Calculations on PdNiF2 (R-3m) with DFT (PBEsol) yield an elastic stiffness constant C12 of 46.79 GPa, an elastic stiffness constant C13 of 30.29 GPa, an elastic stiffness constant C33 of 69.97 GPa, an elastic stiffness constant C44 of 9.59 GPa, a largest on-site spin moment of 1.440 Bohr magnetons and a Poisson's ratio (Voigt–Reuss–Hill average) of 0.348. Calculations on a sheet of NbTi2Mo2S10 (Cm) (2 layers) with DFT-LDA yield a vacuum work function of 6.42 eV. Calculations on neutral interstitial boron in monoclinic La₂Au₇Al₃ (#10) (24-atom cell) with HSE06 hybrid DFT yield a N(E) within ~0.4 eV of E_F of 0.331 states/eV per atom. With DFT (PBEsol), we obtain for tetragonal PtGaAl₄ (#141) an enthalpy of formation of -0.48 eV per atom. With r2SCAN+rVV10, we obtain for an iridium-on-cobalt substitution in tetragonal VCoPtPd (#119) (1 in 8) (remark: doubtful) an energy of substitution of -0.28 eV. Calculations on tetragonal CaZn₄Al₂ (#139) with r2SCAN meta-GGA yield a lattice parameter a of 6.783 angstrom, a c-axis length of 5.183 angstrom, a ρ_calc of 4.952 g/cm³, an average distance from each atom to its closest neighbor of 2.650 angstrom and a minimum nearest-neighbour distance of 2.591 angstrom. Calculations on a cadmium-on-magnesium substitution in tetragonal Mg₂In₉Bi (#123) (1 in 4) with r2SCAN meta-GGA (remark: doubtful: the k-mesh, or the interpolation on it, may be too coarse) yield a lattice parameter a of 4.758 angstrom, a c-axis length of 13.73 angstrom and a mean dopant–neighbour distance over the 12 closest atoms of 3.300 angstrom. With r2SCAN+D3(BJ)-ATM, we obtain for a (110) slab of monoclinic BaAuO₂ (#12) (20.6 Å film) a vacuum work function of 5.35 eV. Calculations on monoclinic InGaAlAs₃ (#5) with r2SCAN meta-GGA yield a theoretical largest eigenvalue gap in the neighborhood of the Fermi level of 1.045 eV and a theoretical gap between the highest occupied and lowest unoccupied levels of 1.045 eV. With HSE06 hybrid DFT, we obtain for HfZr7C4N (R3m) (remark: doubtful: the average over energy may be far from the value at the Fermi level itself, and can even change the other way) a N(E) within ~0.4 eV of E_F of 0.267 states/eV per atom. Calculations on a (112̄0) slab of trigonal CaSn₂Te₃ (#164) (8.9 Å film) with HISS yield an electron affinity χ of 3.20 eV. Calculations on P substituting for C in Zr3AlC2 MAX phase (P63/mmc) (1 in 12) with MACE-MPA-0 (machine-learned potential) yield an energy of substitution of 0.02 eV. Calculations on a manganese-on-titanium substitution in tetragonal K₂TiNbO₆ (#99) (1 in 4) with vdW-DF-cx yield a N(E) within ~0.4 eV of E_F of 0.226 states/eV per atom, a spin polarization around the Fermi energy of 16.12 %, a net magnetic moment of the simulation cell (spin only) of 1.136 Bohr magnetons and a largest on-site spin moment of 0.523 Bohr magnetons. With r2SCAN meta-GGA, we obtain for orthorhombic Y₅Bi₄Sb (#71) a ρ_calc of 7.453 g/cm³, an average distance from each atom to its closest neighbor of 3.139 angstrom, a lattice parameter a of 4.455 angstrom, a b-axis length of 6.299 angstrom, a c-axis length of 22.27 angstrom and an average distance from Y to its 6 nearest neighbors of 3.150 angstrom. Calculations on a (010) slab of monoclinic Ag₂HgSiSe₃Te (#8) (12.5 Å film) with mBEEF yield an electron affinity χ of 4.88 eV. Calculations on monoclinic SrTaF₇ (#11) with PET-MAD-S 1.6+D3(BJ) (machine-learned potential) yield a V/N of 12.9 Å³/atom. With v2-sregTM, we obtain for rhombohedral Nb₃Mo₃AgAl (#146) a N(E) within ~0.4 eV of E_F of 1.079 states/eV per atom. Calculations on the (010) surface of SrAg2InGa (Imm2) (4.5 Å film) with rMS-RPBEl yield a vacuum work function of 3.39 eV. Calculations on a (110) slab of orthorhombic ZrSnS₄ (#74) (7.7 Å film) with DFT-LDA yield a VBM depth below vacuum of 6.40 eV. Calculations on trigonal Li₂BaMnV₂O₈ (#147) with EV93 yield a largest on-site spin moment of 4.400 Bohr magnetons. With DFT (PBEsol), we obtain for a tantalum-on-zirconium substitution (15-fold site) in orthorhombic MgZr₃N (#63) (1 in 18) an energy of substitution of 0.81 eV. Calculations on tetragonal Ba₂SrMg (#99) with MACE-MPA-0 (machine-learned potential) yield a lowest zone-center optical phonon frequency (negative if imaginary) of 46.03 cm⁻¹. With PET-OMat-S (machine-learned potential), we obtain for tetragonal Ag₃CuZn₁₂ (#123) an enthalpy of formation of -0.02 eV per atom. Calculations on the (10-10) surface of CaZnO2 (P3121) (6.3 Å film) with r2SCAN+D3(BJ) yield a γ_surf of 1.26 J m⁻².